Mg4P2Se (space group P4/mmm), Sb substituting for Se, 1 in 4; LDA; substitution energy: 2.9 eV
trigonal titanium cobalt nickel silicide (TiCoNiSi6) (space group #156), Ru_Co defect, 1/4 substitution; PET-OMat-S (machine-learned potential); substitution energy: 0.7 eV